Computed values

formula, space group, case, method, remark, result
beta-Ga2O3, C2/m, "nitrogen dopant on an oxygen site, defect of charge -1 on the threefold O site shared by two Ga-centered tetrahedra, ignoring phonon scattering by free carriers, mean over all directions", r2SCAN + T-matrix and Boltzmann transport, this method missed its lab check on dopants that give free carriers; the defect's scattering is probably a little low, "lattice heat conductivity for 1 × 10¹⁷ defects per cubic centimetre at 300 K 18.7 W/m·K; phonon thermal conductivity at 300 K and a defect density of 1 × 10¹⁸ cm⁻³ 18.7 W/m·K; lattice thermal conductivity κl (300 K, 1e19 defects/cm³) 18.7 W/m·K; lattice thermal conductivity (LTC) with 1 × 10^20 defects/cm^3 at T = 300 K 18.1 W/m·K; κph (T = 300 K, n_def = 1 × 10²¹ cm⁻³) 14.9 W/m·K"
cubic C, Fd-3m, "substitutional hydrogen impurity, neutral defect with 1 unpaired electron, hydrogen relaxed off-center", HSE06 (partly with r2SCAN force constants) + T-matrix and Boltzmann transport, "the same calculation in r2SCAN missed its lab check; leaves out scattering by the defect's spin or reorientation; from a small supercell, whose images affect the defect strongly", "lattice heat conductivity for 1 × 10¹⁷ defects per cubic centimetre at 300 K 2600 W/m·K; phonon thermal conductivity at 300 K and a defect density of 1 × 10¹⁸ cm⁻³ 2480 W/m·K; lattice thermal conductivity κl (300 K, 1e19 defects/cm³) 1800 W/m·K; lattice thermal conductivity (LTC) with 1 × 10^20 defects/cm^3 at T = 300 K 766 W/m·K"
Mg1 O1, -, "nickel dopant on a magnesium site, net charge +2 per defect, number density 1 x 10^20/cm^3, scattering by free charge carriers excluded", PBEsol (partly with r2SCAN force constants) + T-matrix and Boltzmann transport, the same calculation in r2SCAN missed its lab check on dopants that give free carriers; the defect's scattering is probably a little low, κ_lat at 300 K with the defect modeled as a pure force-constant perturbation 45.6 W/m·K
rhombohedral Ga1 In1 O4 Zn1, R3m, "yttrium dopant on a zinc site, ordered approximant, +1 charged defect, excl. free-carrier scattering, directional avg.", PBEsol (partly with r2SCAN force constants) + T-matrix and Boltzmann transport, "the same calculation in r2SCAN missed its lab check on dopants that give free carriers; the defect's scattering is probably a little low; the real, disordered material conducts heat much less well", "lattice heat conductivity for 1 × 10¹⁷ defects per cubic centimetre at 300 K 23.2 W/m·K; phonon thermal conductivity at 300 K and a defect density of 1 × 10¹⁸ cm⁻³ 23.2 W/m·K; lattice thermal conductivity κl (300 K, 1e19 defects/cm³) 22.6 W/m·K; lattice thermal conductivity (LTC) with 1 × 10^20 defects/cm^3 at T = 300 K 19.4 W/m·K; κph (T = 300 K, n_def = 1 × 10²¹ cm⁻³) 11.8 W/m·K"
Al1 N1, -, "iron dopant on an aluminum site, charge q = 0, 2S = 5, direction-averaged", r2SCAN + T-matrix and Boltzmann transport, this method missed its lab check; leaves out scattering by the defect's spin or reorientation, "lattice heat conductivity for 1 × 10¹⁷ defects per cubic centimetre at 300 K 344 W/m·K; phonon thermal conductivity at 300 K and a defect density of 1 × 10¹⁸ cm⁻³ 340 W/m·K; lattice thermal conductivity κl (300 K, 1e19 defects/cm³) 307 W/m·K; lattice thermal conductivity (LTC) with 1 × 10^20 defects/cm^3 at T = 300 K 198 W/m·K; κph (T = 300 K, n_def = 1 × 10²¹ cm⁻³) 82.4 W/m·K"
baddeleyite-type HfO2, -, "carbon dopant on an oxygen site, three-coordinate oxygen site, charge state -2, defect density 1 × 10^20 cm^-3, without electron-phonon scattering, unit cell with a < b < c", HSE06 (partly with r2SCAN force constants) + T-matrix and Boltzmann transport, the same calculation in r2SCAN missed its lab check on dopants that give free carriers; the defect's scattering is probably a little low; the host's anharmonic force constants fit less well than usual, a-axis phonon thermal conductivity at 300 K 11.1 W/m·K; phonon thermal conductivity in the b direction at 300 K 12.1 W/m·K; lattice thermal conductivity perpendicular to the ab plane at 300 K 9.59 W/m·K
Si, -, "substitutional manganese impurity, uncharged, 3 unpaired e⁻", PBEsol (partly with r2SCAN force constants) + T-matrix and Boltzmann transport, "the same calculation in r2SCAN missed its lab check; leaves out scattering by the defect's spin or reorientation; rough, as it's largely extrapolated to long waves; rough, as its electronic state depends on the k-points; rough, as an atom is too loosely held to be harmonic", "κph (T = 300 K, n_def = 1 × 10²¹ cm⁻³) 5.66 W/m·K"
beta-Si3N4, -, "sodium dopant on a silicon site, net charge -3 per defect, number density 1 x 10^20/cm^3, scattering by free charge carriers excluded", r2SCAN + T-matrix and Boltzmann transport, this method missed its lab check on dopants that give free carriers; the defect's scattering is probably a little low; this method makes the pure crystal's conductivity far too high, 300 K lattice thermal conductivity k⊥c 51.9 W/m·K; κL ∥ c at 300 K 91.9 W/m·K
sapphire (Al2O3), -, "lithium dopant on an aluminum site, charge state -2, free-carrier scattering neglected, defect concentration 1 × 10²⁰ cm⁻³, directionally averaged", HSE06 (partly with r2SCAN force constants) + T-matrix and Boltzmann transport, the same calculation in r2SCAN missed its lab check on dopants that give free carriers; the defect's scattering is probably a little low, κ_lat at 300 K with the defect modeled as a pure force-constant perturbation 31.4 W/m·K
cubic BAs, F-43m, "Cl on As's site, neutral, 2 unpaired electrons, 1e20 defects/cm³", HSE06 (partly with r2SCAN force constants) + T-matrix and Boltzmann transport, "the same calculation in r2SCAN missed its lab check; leaves out scattering by the defect's spin or reorientation; from a small supercell, whose images affect the defect strongly", "κL (300 K, defect mass perturbation only) 299 W/m·K; κ_lat at 300 K with the defect modeled as a pure force-constant perturbation 126 W/m·K"
wurtzite GaN, P63mc, "interstitial O, neutral, averaged over directions", HSE06 (partly with r2SCAN force constants) + T-matrix and Boltzmann transport, the same calculation in r2SCAN missed its lab check, "lattice heat conductivity for 1 × 10¹⁷ defects per cubic centimetre at 300 K 238 W/m·K; phonon thermal conductivity at 300 K and a defect density of 1 × 10¹⁸ cm⁻³ 229 W/m·K; lattice thermal conductivity κl (300 K, 1e19 defects/cm³) 186 W/m·K; lattice thermal conductivity (LTC) with 1 × 10^20 defects/cm^3 at T = 300 K 93.5 W/m·K; κph (T = 300 K, n_def = 1 × 10²¹ cm⁻³) 28.9 W/m·K"
zinc-blende GaP, F-43m, "Sn on P's site, charge -1, no free-carrier scattering, 1e20 defects/cm³", r2SCAN + T-matrix and Boltzmann transport, this method missed its lab check on dopants that give free carriers; the defect's scattering is probably a little low, "kL (T = 300 K, boundary scattering length 20 nm) 6.17 W/m·K; kL (T = 300 K, boundary scattering length 100 nm) 12.8 W/m·K; kL (T = 300 K, boundary scattering length 1000 nm) 23.1 W/m·K"
zinc-blende AlAs, F-43m, "Si on As's site, charge -1, no free-carrier scattering", PBEsol (partly with r2SCAN force constants) + T-matrix and Boltzmann transport, the same calculation in r2SCAN missed its lab check on dopants that give free carriers; the defect's scattering is probably a little low, "lattice heat conductivity for 1 × 10¹⁷ defects per cubic centimetre at 300 K 70.5 W/m·K; phonon thermal conductivity at 300 K and a defect density of 1 × 10¹⁸ cm⁻³ 70.2 W/m·K; lattice thermal conductivity κl (300 K, 1e19 defects/cm³) 67.0 W/m·K; lattice thermal conductivity (LTC) with 1 × 10^20 defects/cm^3 at T = 300 K 51.0 W/m·K; κph (T = 300 K, n_def = 1 × 10²¹ cm⁻³) 22.8 W/m·K"
3C-SiC, F-43m, "Ge on C's site, charge +2, 2 unpaired electrons, no free-carrier scattering", PBEsol (partly with r2SCAN force constants) + T-matrix and Boltzmann transport, "the same calculation in r2SCAN missed its lab check on dopants that give free carriers; the defect's scattering is probably a little low; leaves out scattering by the defect's spin or reorientation; may not be converged in the phonon mesh; rough, as its electronic state depends on the k-points", "lattice heat conductivity for 1 × 10¹⁷ defects per cubic centimetre at 300 K 478 W/m·K; phonon thermal conductivity at 300 K and a defect density of 1 × 10¹⁸ cm⁻³ 447 W/m·K; lattice thermal conductivity κl (300 K, 1e19 defects/cm³) 339 W/m·K; lattice thermal conductivity (LTC) with 1 × 10^20 defects/cm^3 at T = 300 K 173 W/m·K"
wurtzite BeO, P63mc, "vacancy on the O sublattice, defects of charge +2, no scattering by free electrons or holes, mean over crystal directions", PBEsol (partly with r2SCAN force constants) + T-matrix and Boltzmann transport, the same calculation in r2SCAN missed its lab check on dopants that give free carriers; the defect's scattering is probably a little low; a lower structure may have been missed; this charge state may not be the stable one, "lattice heat conductivity for 1 × 10¹⁷ defects per cubic centimetre at 300 K 370 W/m·K; phonon thermal conductivity at 300 K and a defect density of 1 × 10¹⁸ cm⁻³ 365 W/m·K; lattice thermal conductivity κl (300 K, 1e19 defects/cm³) 318 W/m·K; lattice thermal conductivity (LTC) with 1 × 10^20 defects/cm^3 at T = 300 K 166 W/m·K; κph (T = 300 K, n_def = 1 × 10²¹ cm⁻³) 54.6 W/m·K"
As1 Ga1, -, "potassium dopant on a gallium site, off-centre K configuration with q = -2, phonon–electron scattering omitted", HSE06 (partly with r2SCAN force constants) + T-matrix and Boltzmann transport, "the same calculation in r2SCAN missed its lab check on dopants that give free carriers; the defect's scattering is probably a little low; from a small supercell, whose images affect the defect strongly; rough, as an atom is too loosely held to be harmonic", "lattice heat conductivity for 1 × 10¹⁷ defects per cubic centimetre at 300 K 45.9 W/m·K; phonon thermal conductivity at 300 K and a defect density of 1 × 10¹⁸ cm⁻³ 43.8 W/m·K; lattice thermal conductivity κl (300 K, 1e19 defects/cm³) 34.1 W/m·K; lattice thermal conductivity (LTC) with 1 × 10^20 defects/cm^3 at T = 300 K 17.0 W/m·K; κph (T = 300 K, n_def = 1 × 10²¹ cm⁻³) 5.89 W/m·K"
O1 Zn1, -, "iron dopant on a zinc site, q = +1, S = 5/2, n_def = 1×10²⁰ cm⁻³, without phonon–carrier scattering, orientational average", r2SCAN + T-matrix and Boltzmann transport, this method missed its lab check on dopants that give free carriers; the defect's scattering is probably a little low; leaves out scattering by the defect's spin or reorientation, "kL (T = 300 K, boundary scattering length 20 nm) 10.4 W/m·K; kL (T = 300 K, boundary scattering length 100 nm) 20.5 W/m·K; kL (T = 300 K, boundary scattering length 1000 nm) 33.6 W/m·K"
tetragonal GeO2, -, "nitrogen dopant on an oxygen site, neutral defect, S = 1/2, directionally averaged", HSE06 (partly with r2SCAN force constants) + T-matrix and Boltzmann transport, the same calculation in r2SCAN missed its lab check; leaves out scattering by the defect's spin or reorientation, "lattice heat conductivity for 1 × 10¹⁷ defects per cubic centimetre at 300 K 52.5 W/m·K; phonon thermal conductivity at 300 K and a defect density of 1 × 10¹⁸ cm⁻³ 52.4 W/m·K; lattice thermal conductivity κl (300 K, 1e19 defects/cm³) 52.3 W/m·K; lattice thermal conductivity (LTC) with 1 × 10^20 defects/cm^3 at T = 300 K 51.2 W/m·K; κph (T = 300 K, n_def = 1 × 10²¹ cm⁻³) 43.8 W/m·K"
zinc-blende BP, F-43m, "tin dopant on a phosphorus site, -1 charge state, excluding phonon scattering by free carriers", r2SCAN + T-matrix and Boltzmann transport, this method missed its lab check on dopants that give free carriers, "lattice heat conductivity for 1 × 10¹⁷ defects per cubic centimetre at 300 K 466 W/m·K; phonon thermal conductivity at 300 K and a defect density of 1 × 10¹⁸ cm⁻³ 425 W/m·K; lattice thermal conductivity κl (300 K, 1e19 defects/cm³) 311 W/m·K; lattice thermal conductivity (LTC) with 1 × 10^20 defects/cm^3 at T = 300 K 148 W/m·K; κph (T = 300 K, n_def = 1 × 10²¹ cm⁻³) 46.2 W/m·K"
zinc-blende AlP, F-43m, "Be on Al's site, charge -1, no free-carrier scattering, 1e20 defects/cm³", r2SCAN + T-matrix and Boltzmann transport, this method missed its lab check on dopants that give free carriers; the defect's scattering is probably a little low, κ_lat at 300 K with the defect modeled as a pure force-constant perturbation 97.7 W/m·K
rutile SnO2, P42/mnm, "nitrogen dopant on an oxygen site, net charge -1 per defect, number density 1 x 10^20/cm^3, scattering by free charge carriers excluded", PBEsol (partly with r2SCAN force constants) + T-matrix and Boltzmann transport, the same calculation in r2SCAN missed its lab check on dopants that give free carriers; the defect's scattering is probably a little low, 300 K lattice thermal conductivity k⊥c 31.2 W/m·K; κL ∥ c at 300 K 45.9 W/m·K
zinc-blende GeSi, F-43m, "antimony dopant on a silicon site, modeled as ordered, charge state q = +1, no phonon scattering by electrons or holes", HSE06 (partly with r2SCAN force constants) + T-matrix and Boltzmann transport, "the same calculation in r2SCAN missed its lab check on dopants that give free carriers; the real, disordered material conducts heat much less well", "lattice heat conductivity for 1 × 10¹⁷ defects per cubic centimetre at 300 K 132 W/m·K; phonon thermal conductivity at 300 K and a defect density of 1 × 10¹⁸ cm⁻³ 127 W/m·K; lattice thermal conductivity κl (300 K, 1e19 defects/cm³) 102 W/m·K; lattice thermal conductivity (LTC) with 1 × 10^20 defects/cm^3 at T = 300 K 56.0 W/m·K; κph (T = 300 K, n_def = 1 × 10²¹ cm⁻³) 21.1 W/m·K"
bixbyite In2O3, -, "lithium interstitial, net charge +1 per defect, number density 1 x 10^20/cm^3, scattering by free charge carriers excluded", PBEsol (partly with r2SCAN force constants) + T-matrix and Boltzmann transport, the same calculation in r2SCAN missed its lab check on dopants that give free carriers; the defect's scattering is probably a little low, "kL (T = 300 K, boundary scattering length 20 nm) 3.41 W/m·K; kL (T = 300 K, boundary scattering length 100 nm) 5.67 W/m·K; kL (T = 300 K, boundary scattering length 1000 nm) 9.58 W/m·K"
As1 In1, -, "silicon interstitial, net charge +2 per defect, number density 1 x 10^20/cm^3, scattering by free charge carriers excluded", PBEsol (partly with r2SCAN force constants) + T-matrix and Boltzmann transport, the same calculation in r2SCAN missed its lab check on dopants that give free carriers; the defect's scattering is probably a little low; the host's gap nearly or wholly closes in this functional, "kL (T = 300 K, boundary scattering length 20 nm) 2.34 W/m·K; kL (T = 300 K, boundary scattering length 100 nm) 4.44 W/m·K; kL (T = 300 K, boundary scattering length 1000 nm) 8.60 W/m·K"